DFT (PBEsol) run on FrRuCl4F2 [P-1] (remark: not the ground state; doubtful: the cell and its end members may not have kept one structure) finished: energy of mixing from FrRuF6 and FrRuCl6 in the R-3 structure = 17.64 meV/atom